Calculated properties

rev-vdW-DF2 with HSE06 band edges run on h-BN (No. 194), vanadium substituting for B, atoms exchanged with reservoirs of the pure elements (remark: not converged with the cell's size; not checked against measurements) finished: E_form (EF at midgap) = 4.41 eV, stable charge state q at midgap EF = 0.00 e
rev-vdW-DF2 with HSE06 band edges run on ordered Sc0.125Al0.875N (No. 8), Na_Al defect, ordered alloy, Wyckoff position 2a, coordinated by 4 N at an average distance of 1.91 Å, chemical potentials referenced to the elemental phases (remark: a lower state may be missing; not converged with the cell's size; not checked against measurements) finished: E_form (EF at midgap) = 4.91 eV, stable charge state q at midgap EF = -2 e
hybrid DFT (HSE06) run on GaInZnO4 (No. 160), Ag_In defect, atoms exchanged with reservoirs of the pure elements (remark: not checked against measurements) finished: E_form (EF at midgap) = 5.45 eV, stable charge state q at midgap EF = 0.00 e, defect formation energy at the valence band maximum (q = +2) = 4.39 eV, defect formation energy at the valence band maximum (q = +1) = 4.67 eV, defect formation energy at the valence band maximum (q = 0) = 5.45 eV, defect formation energy at the valence band maximum (q = -1) = 7.25 eV
r2SCAN+rVV10 with HSE06 band edges run on 2H-WSe2 (No. 194), Ti_i defect, atoms exchanged with reservoirs of the pure elements (remark: a lower state may be missing; not checked against measurements) finished: E_form (EF at midgap) = 1.78 eV, stable charge state q at midgap EF = 2 e
hybrid DFT (HSE06) run on zinc-blende AlP (No. 216), Ge_P defect, atoms exchanged with reservoirs of the pure elements (remark: not checked against measurements) finished: E_form (EF at midgap) = 2.57 eV, stable charge state q at midgap EF = -1 e, defect formation energy at the valence band maximum (q = +1) = 2.51 eV, defect formation energy at the valence band maximum (q = 0) = 2.84 eV, defect formation energy at the valence band maximum (q = -1) = 3.71 eV
hybrid DFT (HSE06) run on 3R-MoS2, Cl_S defect, Wyckoff 3a site with 3 Mo neighbours, mean distance 2.40 Å, chemical potentials set to the elemental phases (remark: not checked against measurements) finished: E_form (EF at midgap) = 1.12 eV, stable charge state q at midgap EF = 1 e, defect formation energy at the valence band maximum (q = +1) = 0.45 eV, defect formation energy at the valence band maximum (q = 0) = 1.30 eV, defect formation energy at the valence band maximum (q = -1) = 2.60 eV
r2SCAN with HSE06 band edges run on monoclinic ZrO2, Ti_Zr defect, atoms exchanged with reservoirs of the pure elements (remark: not checked against measurements) finished: E_form (EF at midgap) = 1.74 eV, stable charge state q at midgap EF = 0.00 e
hybrid DFT (HSE06) run on Ge-I, As_Ge defect, atoms exchanged with reservoirs of the pure elements (remark: an unsure finite-size correction; not checked against measurements) finished: E_form (EF at midgap) = 0.40 eV, stable charge state q at midgap EF = 1 e, defect formation energy at the valence band maximum (q = +1) = 0.02 eV
hybrid DFT (HSE06) run on B4C (No. 8), N_i defect, atoms exchanged with reservoirs of the pure elements (remark: a lower state may be missing; not checked against measurements) finished: E_form (EF at midgap) = 1.10 eV, stable charge state q at midgap EF = -1 e, defect formation energy at the valence band maximum (q = 0) = 1.86 eV, defect formation energy at the valence band maximum (q = -1) = 3.00 eV
r2SCAN with HSE06 band edges run on ordered Hf0.5Zr0.5O2 (No. 65), Gd_Zr defect, atoms exchanged with reservoirs of the pure elements (remark: the guest's 4f shell is frozen; not checked against measurements) finished: E_form (EF at midgap) = 1.23 eV, stable charge state q at midgap EF = -1 e
r2SCAN with HSE06 band edges run on cubic Y2O3 (No. 206), H_i defect, atoms exchanged with reservoirs of the pure elements (remark: a lower state may be missing; not checked against measurements) finished: E_form (EF at midgap) = 0.12 eV, stable charge state q at midgap EF = 1 e
hybrid DFT (HSE06) run on WO3 (No. 14), Li_i defect, atoms exchanged with reservoirs of the pure elements (remark: a lower state may be missing; not checked against measurements) finished: E_form (EF at midgap) = -3.61 eV, stable charge state q at midgap EF = 1 e, defect formation energy at the valence band maximum (q = +1) = -5.17 eV, defect formation energy at the valence band maximum (q = 0) = -2.16 eV
r2SCAN with HSE06 band edges run on B1 MgO, Na_Mg defect, atoms exchanged with reservoirs of the pure elements (remark: not checked against measurements) finished: E_form (EF at midgap) = 2.70 eV, stable charge state q at midgap EF = -1 e
r2SCAN with HSE06 band edges run on HfO2 (Pca21), Gd on Hf's site, with the pure elements as reservoirs (remark: the guest's 4f shell is frozen; not checked against measurements) finished: E_form (EF at midgap) = 0.94 eV, stable charge state q at midgap EF = -1 e
rev-vdW-DF2 with HSE06 band edges run on cubic diamond (C), Ti_i defect, atoms exchanged with reservoirs of the pure elements (remark: a lower state may be missing; not converged with the cell's size; not checked against measurements) finished: E_form (EF at midgap) = 16.59 eV, stable charge state q at midgap EF = 0.00 e
rev-vdW-DF2 with HSE06 band edges run on 4H-SiC, O_i defect, atoms exchanged with reservoirs of the pure elements (remark: a lower state may be missing; not checked against measurements) finished: E_form (EF at midgap) = 1.09 eV, stable charge state q at midgap EF = 0.00 e